DFT results

Within DD-PBE0 on HSE06 geometries, tantalum at a substitutional site in diamond cubic Si [Fd-3m] (charge -1, spin 1, about Td symmetry, nucleus: Si with 4 Si at 2.34 to 2.36 Å, 3.89 Å from the atom with the most spin, mean of 12 alike) is found to have an atomic spin population (Voronoi partitioning) of 0.018 electrons.
Within r2SCAN on HSE06 geometries, a gold interstitial in baddeleyite-type HfO2 (charge +2, spin 1/2, about Ci symmetry, nucleus: Hf with 7 O at 2.02 to 2.26 Å and 1 Au at 2.61 Å, 2.61 Å from the atom with the most spin, mean of 2 alike) (remark: this charge is never the stable one) is found to have an atomic spin population (Voronoi partitioning) of -0.007 electrons.
Within r2SCAN on HSE06 geometries, a silicon monovacancy neighboring an oxygen monovacancy in low quartz (SiO2) (charge +1, spin 1/2, about C1 symmetry, nucleus: Si with 4 O at 1.58 to 1.89 Å, 2.84 Å from the atom with the most spin) (remark: this charge is never the stable one) is found to have an atomic spin population (Voronoi partitioning) of -0.003 electrons.
An oxygen self-interstitial in C-type Y2O3 (charge +1, spin 1/2, about C1 symmetry, nucleus: Y with 7 O at 2.18 to 2.33 Å, 2.31 Å from the atom with the most spin) was studied in DD-PBE0 on HSE06 geometries, where its atomic spin population (Voronoi partitioning) equals -0.005 electrons.